First-principles data

We ran rVV10 on AlBrHgS in P3m1 (fixed HgAlSCl cell) and found that its computed minimum direct energy gap is 2.013 eV.
We ran HSE06 on GeMgO6Y2 in R-3 and found that its computed minimum direct energy gap is 6.813 eV.
We ran HSE06 on CdPb2S3 in Immm (under biaxial strain of -1.6% in the (001) plane) and found that its computed minimum direct energy gap is 1.654 eV.
When C3Lu2N6 in R-3c (uniaxial [1-100] strain of +1.6%, laterally clamped) is calculated with HSE06, the computed minimum direct energy gap is 5.506 eV.
We ran HSE06 on Cd2MgSSeTe in Cm (under biaxial strain of +3% in the (001) plane) and found that its computed minimum direct energy gap is 1.940 eV, its E_strained − E_unstrained is 9.251 meV atom⁻¹ and its half-trace of the in-plane stress tensor (compression negative) is 1.698 GPa.
When Ge3S5Se in Cm is calculated with B1WC, the computed minimum direct energy gap is 1.118 eV.
When Mg3O4Zn in C2/m (under biaxial strain of -1.5% in the (100) plane) is calculated with OFR2, the computed minimum direct energy gap is 3.952 eV.
When Hg2Zn5STe6 in R3m is calculated with LC-ωPBE+SOC, the computed minimum direct energy gap is 4.372 eV.